Ag2CdSiTe4 (I-42m), no spin by r2SCAN+rVV10 → D_calc 5.80 g/cm3, E_coh 2.97 eV per atom
Co3CuGa4 (Pmmm) by DFT-r2SCAN → D_calc 8.89 g/cm3, decomposition energy ΔEd (compound minus competing phases) 41 meV per atom, E_coh 3.82 eV per atom, Fermi-level density of states 0.26 per eV per atom
Sb2TeSe2 (R3m) by r2SCAN+rVV10 → D_calc 6.05 g/cm3, decomposition energy ΔEd (compound minus competing phases) 9 meV per atom, E_coh 2.93 eV per atom
lanthanum scandium selenide (LaSc3Se6) (P21/m) by r2SCAN+rVV10 → D_calc 5.18 g/cm3, decomposition energy ΔEd (compound minus competing phases) 30 meV per atom, E_coh 5.36 eV per atom
K2Cu2GeSe4 (Ibam) by r2SCAN+rVV10 → D_calc 4.58 g/cm3, decomposition energy ΔEd (compound minus competing phases) 13 meV per atom, E_coh 3.50 eV per atom
strontium protactinium fluoride (Sr2PaF11) (Ibam) by DFT-r2SCAN → D_calc 3.83 g/cm3, decomposition energy ΔEd (compound minus competing phases) 68 meV per atom, E_coh 4.91 eV per atom
Ga2Al4O9 (P-3c1) by DFT-r2SCAN → D_calc 4.88 g/cm3, decomposition energy ΔEd (compound minus competing phases) 14 meV per atom, E_coh 5.93 eV per atom
BiSb3Te6 (R3m) by r2SCAN+rVV10 → D_calc 6.63 g/cm3, decomposition energy ΔEd (compound minus competing phases) 1 meV per atom, E_coh 2.74 eV per atom
calcium hafnium oxide (Ca3Hf2O7) (Cmc21) by DFT-r2SCAN → D_calc 6.13 g/cm3, decomposition energy ΔEd (compound minus competing phases) 20 meV per atom, E_coh 6.80 eV per atom
Sn2As2Te5 (P-3m1) by vdW-DF-cx → D_calc 6.54 g/cm3, decomposition energy ΔEd (compound minus competing phases) 17 meV per atom
Mg-Cu-Ga compound Mg3CuGa3 (C2/m) by DFT-r2SCAN → D_calc 4.50 g/cm3, decomposition energy ΔEd (compound minus competing phases) 30 meV per atom, E_coh 2.67 eV per atom, Fermi-level density of states 0.31 per eV per atom
ZnGa2GeN4 (Pmn21) by r2SCAN+rVV10 → D_calc 6.14 g/cm3, decomposition energy ΔEd (compound minus competing phases) -2 meV per atom, E_coh 4.43 eV per atom
GeAsSe (Pnna) by r2SCAN+rVV10 → D_calc 4.88 g/cm3, decomposition energy ΔEd (compound minus competing phases) -23 meV per atom, E_coh 3.48 eV per atom; vs lab value: density 5.03 g/cm³ (X-ray density, X-ray diffraction)
Na8TbPaMo8O32 (I-4) by DFT-r2SCAN → D_calc 4.13 g/cm3, decomposition energy ΔEd (compound minus competing phases) -6 meV per atom
Ba-Al compound BaAl5 (P6/mmm) by r2SCAN+rVV10 → D_calc 3.49 g/cm3, decomposition energy ΔEd (compound minus competing phases) 74 meV per atom, E_coh 3.65 eV per atom, Fermi-level density of states 0.40 per eV per atom
BeCdGe2P4 (I-4) by DFT-r2SCAN → D_calc 4.08 g/cm3, decomposition energy ΔEd (compound minus competing phases) 42 meV per atom, E_coh 3.49 eV per atom